Task: estimate the mBEEF result for C16H11ClO (P1) (remark: doubtful: it includes the strain energy of another functional's geometry).
Answer: formation energy -0.1 eV per atom

Task: estimate the PET-OMat-S (machine-learned potential) result for Hg₆Mg₂S₅Se₃ (P3m1, no. 156).
Answer: formation energy -0.4 eV per atom

Task: estimate the DFT-r2SCAN result for InAsO4 (C2221).
Answer: formation energy -1.5 eV per atom
Measurements on InAsO4 (phase not stated) find a formation enthalpy of -233.8 kcal/mol, or -1.69 eV/atom (298 K).

Task: estimate the DFT-PBEsol result for LaYSc2O6 (P4/mmm).
Answer: formation energy -3.3 eV per atom